Calculated properties

* Sr(NO3)2 (space group Pa-3): HSE06 hybrid DFT calculated VBM–CBM gap 5.98 eV
* Ba4InSbO8 (space group Cmmm): HSE06 hybrid DFT calculated VBM–CBM gap 4.21 eV